{"formula": "Ga4Al2AsP5", "sg": "P1", "xc": "PBEsol", "remark": "doubtful", "CBM effective mass [m₀]": 0.33}
{"formula": "WGeSi", "sg": "I4mm", "xc": "PET-OMat-S (machine-learned potential)", "atomic volume [Å³ per atom]": 14.5}
{"formula": "Al3PAs2", "sg": "I-4m2", "case": "P_{Al}^× (next to 4 As), simulation box of 30 atoms", "xc": "LDA", "theoretical largest eigenvalue gap in the neighborhood of the Fermi level [eV]": 0.946, "theoretical HOMO-LUMO gap [eV]": 0.169}
{"formula": "Ge2N2O", "case": "(110) film, about 9 Å thick, with Sb for the outermost N", "xc": "PBE+D3(BJ)", "ionization energy [eV]": 4.81}